Computed values

At the rev-vdW-DF2 level, CH$_2$CCH/Mo(110) shows a d$_{min}$(C–Mo), adsorbate C to surface Mo of 2.13 angstrom, a longest C-H bond length in the adsorbate of 1.10 angstrom and a longest C-C bond length in the adsorbate of 1.44 angstrom.

At the HSE06-D3(BJ)//r2SCAN+rVV10 level, the reaction N-H* + AlMe2(OiPr) → N-AlMe2* + iPrOH (first ligand exchange) on (0001) surface of β-Si$_3$N$_4$ covered with NH$_2$ (6.0 nm⁻²) and NH (6.0 nm⁻²) (slab area 1.50 nm² per cell) (remark: r2SCAN+rVV10 missed its lab check on barriers) shows an activation energy E$_a$ measured from the adsorbed state of 1.09 eV, a transition-state energy relative to the separated reactants of -0.80 eV, a transition-state energy relative to the adsorbed products of 0.31 eV and a largest energy rise from any state to any later state along the reaction coordinate, including product desorption of 1.97 eV.

According to B2GP-PLYP-D3(BJ)//ωB97X-D3(BJ), the gas-phase dissociative electron attachment e⁻ + SiH2(NiPr2) → SiH(NiPr2) + H⁻ (remark: not checked against measurements) has a thermodynamic energy threshold E$_{thr}$ at 0 K of 1.60 eV.

At the ωB97X-D3(BJ) level, gaseous Zr(MeCp)2Me(OMe) (name: methoxo(methyl)bis(methylcyclopentadienyl)zirconium) shows a Hirshfeld charge on Zr of 0.53 e, a least positive Hirshfeld charge on one methylcyclopentadienyl ligand of -0.04 e, a most positive Hirshfeld charge on one methylcyclopentadienyl ligand of -0.02 e, a Hirshfeld charge of the methyl ligand of -0.24 e and a total Hirshfeld charge of the OCH₃ ligand of -0.22 e.